Crystal	Space group	System	Theory	Remark	Relative energy E<sub>rel</sub> (reference: Cmmm ordering) [meV/atom]
Li<sub>2</sub>MgI<sub>4</sub>	No. 10	-	HSE12	doubtful: it includes the strain energy of another functional's geometry	56.59
Ga2SbAs	Ima2	-	r²SCAN	doubtful: a label or description may not fit the structure that was computed	16.99
ordered Mg<sub>0.25</sub>Cd<sub>0.75</sub>O	No. 65	ordered Imma structure	r²SCAN+D4	-	0.000
ordered Zr<sub>0.75</sub>Ti<sub>0.25</sub>Se<sub>2</sub>	No. 44	-	r²SCAN	-	1.066
ordered ScTe<sub>0.75</sub>Se<sub>0.25</sub>	No. 225	-	PBEsol	doubtful: two programs disagree under PBEsol	45.87
Sc<sub>4</sub>Bi<sub>3</sub>Se	No. 65	ordered P2/m structure	SevenNet-0 (machine-learned potential)	-	-0.001
Ag<sub>2</sub>AuCu<sub>5</sub>	No. 74	-	GAM	doubtful: it includes the strain energy of another functional's geometry	-7.273
Na<sub>2</sub>PbI<sub>4</sub>	No. 10	-	r²SCAN	-	38.92
Pb4SSeTe2	Imma	Imma order with 46% unlike pairs	PBEsol	-	-44.46
Mn2IrO4	Imma	Imma order with 46% unlike pairs	MACE-MPA-0 (machine-learned potential)	not the ground state	156.4
ordered Ba<sub>0.25</sub>Ca<sub>0.75</sub>S	No. 65	ordered Imma structure	PBEsol	-	0.001
YTaBi<sub>2</sub>O<sub>8</sub>	No. 35	-	HSE06	doubtful: it includes the strain energy of another functional's geometry	-44.81